{"compound": "trigonal Al3 Br12 Sm1", "space_group": "P3_121, No. 152", "method": "HSE", "remark": "4f levels left out", "calculated energy gap [eV]": 4.71}
{"compound": "hexagonal Al1 Ca3", "space_group": "P6_3/m, No. 176", "method": "r²SCAN", "total magnetic moment per atom [μB per atom]": 0.00}
{"compound": "cubic Pt6 Sc1 Sn1", "space_group": "Fm-3m, No. 225", "method": "r²SCAN", "total magnetic moment per atom [μB per atom]": 0.00}
{"compound": "hexagonal La1 Ni2 Rh3", "space_group": "P6/mmm, No. 191", "method": "r²SCAN", "formation energy [eV atom⁻¹]": -0.36}
{"compound": "monoclinic Ag1 Ba6 Pt1 (11-2) surface", "space_group": "C2, No. 5", "method": "r²SCAN", "surface energy [J m⁻²]": 0.34}
{"compound": "A15 Nb3Ge", "space_group": "Pm-3n", "method": "r²SCAN", "remark": "the magnetic order is undecided", "largest local moment [μB]": 0.09, "μ_0M_s [T]": 0.09, "modulus of the electron spin polarization P(E_F) [%]": 9, "energy of the lowest non-ferromagnetic order relative to the ferromagnetic state [meV per magnetic atom]": 1}
{"compound": "K2Sb4O11", "space_group": "C2/m", "method": "r2SCANh", "remark": "without LO-TO splitting", "top zone-centre optical mode [1/cm]": 872}
{"compound": "orthorhombic Nb1 P1 V1", "space_group": "Pnma, No. 62", "method": "r²SCAN", "mean atomic volume [Å³ per atom]": 13.9}
{"compound": "monoclinic Se1 Si1", "space_group": "P2_1/c, No. 14", "method": "r²SCAN", "formation energy [eV atom⁻¹]": -0.34}
{"compound": "rhombohedral O2 Pr1 Rb1", "space_group": "R-3m, No. 166", "method": "r²SCAN", "B_0 [GPa]": 75}
{"compound": "monoclinic Bi1 Ni1 O3 (001) surface", "space_group": "P2_1/c, No. 14", "method": "r²SCAN", "surface energy [J m⁻²]": 0.88}
{"compound": "tetragonal La1 Ni4 Zn8", "space_group": "I4/mmm, No. 139", "method": "r²SCAN", "resistivity ρ at 300 K [μΩ·cm]": 26.6}
{"compound": "beta-GeS2", "space_group": "P21/c", "method": "r2SCAN+rVV10", "density ρ [g cm⁻³]": 2.93, "decomposition energy (negative if stable) [meV per atom]": 8, "E_coh [eV atom⁻¹]": 3.80, "measured": "density 2.89 g/cm³ (high-temperature form, single crystal, measured density); GeS2 (phase not stated): cohesive energy 3.63 eV per atom (heats of formation)"}
{"compound": "monoclinic Ag5 Li5 Mg2 (110) surface", "space_group": "C2/m, No. 12", "method": "r²SCAN", "surface energy [J m⁻²]": 0.76}
{"compound": "HfAu2", "space_group": "I4/mmm", "method": "OFR2", "total magnetic moment per atom [μB per atom]": 0.00}
{"compound": "tetragonal Ga2 Mg2 N4 Sr1", "space_group": "P4/m, No. 83", "method": "r²SCAN", "modulus of rigidity (G) [GPa]": 70, "modulus of elasticity in tension [GPa]": 179}